tetragonal Bi<sub>2</sub>CmO<sub>4</sub>At (space group P4/mmm)
functional: r2SCAN
closest Bi–O contact distance: 2.26 angstrom
shortest Cm–O bond length: 2.46 angstrom
closest Bi–At contact distance: 3.73 angstrom

monoclinic PuK<sub>2</sub>Br<sub>2</sub>Cl<sub>4</sub> (space group C2/m)
functional: r²SCAN+rVV10
calculated electronic band gap: 1.05 eV

quadruple perovskite Ru<sub>4</sub>Cu<sub>3</sub>NdO<sub>12</sub>
functional: HSE06
remark: 4f moments left out
magnitude of the largest Ru magnetic moment within atomic spheres: 1.08 μB
magnitude of the largest Cu magnetic moment within atomic spheres: 0.68 μB

Ti4CuGa5 (space group P4/m)
functional: r2SCAN
remark: metallic, and in good metals electrons carry most of the heat
K/G: 1.78
longitudinal speed of sound: 5.78 km/s
speed of sound (transverse waves): 3.27 km/s
average sound velocity: 3.64 km/s
Θ<sub>D</sub>: 438 K
lower limit of lattice thermal conductivity: 1.1 W m-1 K-1

monoclinic C<sub>4</sub>H<sub>10</sub>Cl<sub>4</sub>S<sub>2</sub>Te (space group P2<sub>1</sub>)
functional: r²SCAN+rVV10 shifted to the HSE06 gap
long-wavelength refractive index: 2.05
electronic dielectric constant: 4.22
refractive index at a wavelength of 589 nm: 2.20
zero-frequency electronic birefringence Δn(0): 0.093
birefringence Δn at 589 nm: 0.181
ν<sub>d</sub>: 7.7

trigonal LaIn(PO4)2 (space group P-3, no. 147)
functional: r²SCAN+SOC
valence-band spin splitting: 0.00 meV
valence-band linear Rashba/Dresselhaus spin-splitting coefficient: 0.00 eV Å
spin-orbit-induced spin splitting in the conduction band: 0.00 meV
k-linear conduction-band spin-splitting coefficient: 0.00 eV Å

tetragonal CoCaPN (space group P4/nmm)
functional: HSE06
calculated electronic band gap: 0.00 eV

K2YUS4 (space group P2/m)
functional: r²SCAN+rVV10
Fermi-level density of states g(E<sub>F</sub>) in the presence of SOC: 0.10 per eV per atom